Formula  Case  Theory  Remark  ¹⁷O quadrupole coupling C_Q (eQV_zz/h) [MHz]  η (EFG)
amorphous InGaZnO4 quenched at 3 K/ps  O atom (bonded to 1 In and 3 Zn; 3.36 Å from the defect) at an O vacancy holding two H (charge +2; as one H on metal and a hydroxyl; the missing O was bonded to 3 In and 1 Zn; nearest metals In at 2.1 Å, In at 2.1 Å, In at 2.6 Å, Zn at 2.7 Å and Ga at 3.2 Å)  r2SCAN  such values missed their lab check; a learned potential made the glass  -1.66  0.59